r²SCAN gives Cu4PbS8SnZn2 in Pm an average distance from Sn to its 4 nearest neighbors of 2.443 Å and an average distance from Pb to its 4 nearest neighbors of 2.579 Å.
GGA-PBEsol gives AgAs3Sn2 in Cc an average distance from Sn to its 4 nearest neighbors of 2.648 Å.
r²SCAN gives GeN4Sn2 in Imma an average distance from Sn to its 4 nearest neighbors of 2.113 Å.
r²SCAN predicts that Cd2Cu4S2Se6SiSn in Cm has an average distance from Sn to its 4 nearest neighbors of 2.521 Å and an average distance from Si to its 4 nearest neighbors of 2.283 Å.
r²SCAN predicts that SnCSi6 in I212121 has an average distance from Sn to its 4 nearest neighbors of 2.546 Å.